(001)-oriented ε-Au3In surface, thickness t = 5.1 Å; optB88-vdW (remark: doubtful: it includes the strain energy of another functional's geometry); surface energy γ 0.64 J/m2